When the (10-10) surface of HfZr2Co3 (space group P-3m1) (3.8 Å film) is calculated with DFT (PBEsol), the work function is 3.43 eV. When a Pt dopant on a Be site in β-beryllium oxide (3.12% Pt) is calculated with DFT (PBEsol), the lattice constant a is 4.670 Å, the lattice constant c is 2.703 Å, the mean distance from the doped site to its 4 nearest neighbours is 2.060 Å and the change in volume per atom is 3.283 %. When PbSn3Te2Se2 (space group Cmmm, No. 65) is calculated with r2SCAN meta-GGA, the bulk modulus is 47 GPa. We ran LDA (VWN) on a (11-20)-oriented surface of Sc4Au2CuGa (space group R-3m, No. 166) (11.7 Å film) and found that its calculated band gap is 0.00 eV. When In6Ga6PN9As2 (space group P3m1, No. 156) (far pair) is calculated with HSE06 hybrid DFT (remark: doubtful: it includes the strain energy of another functional's geometry), the interaction energy of the pair (negative for attraction) is 0.385 eV. We ran DFT (PBEsol) on a neutral Pt interstitial in Sc6PtSn2 (space group P31m, No. 157) (27-atom cell, from the pure elements) and found that its defect formation energy is -0.44 eV. We ran PET-OMAD-S (machine-learned potential) on a (11-20)-oriented surface of WAlN2 (space group P3m1, No. 156) (4.5 Å film) and found that its surface energy is 1.90 J/m². We ran r2SCAN meta-GGA on a (11-20)-oriented surface of ordered In0.25Al0.75N (space group R3m, No. 160) (6.4 Å film) and found that its calculated smallest direct gap is 1.755 eV. When a (10-10) film of Zr6PdSe2 (about 13 Å thick (on the ordered crystal's own axes), with Hf for the outermost Zr) is calculated with r2SCAN meta-GGA, the work function is 3.71 eV. When a Ti dopant on a vanadium site in A15 V3Sn (1 in 24) is calculated with DFT (PBEsol), the substitution energy is -0.14 eV. We ran DFT (PBEsol) on a (010)-oriented surface of Cu2CdGeSTe3 (space group Cm, No. 8) (12.7 Å film) and found that its ionization potential is 4.95 eV. When ordered BeZnTe1.5S0.5 (space group Cm, No. 8) is calculated with mTASK, the calculated band gap is 2.54 eV.